zinc-blende indium phosphide, -1% uniaxial strain parallel to [111]
functional: GFN1-xTB (tight binding)
energy relative to the unstrained cell: 0.706 meV/atom
uniaxial stress, positive in tension: -0.856 GPa

B3 aluminum arsenide, (001) biaxial strain, ε = -1.5%
functional: DFT (r2SCAN)
energy relative to the unstrained cell: 4.027 meV/atom
mean in-plane stress, positive in tension: -1.897 GPa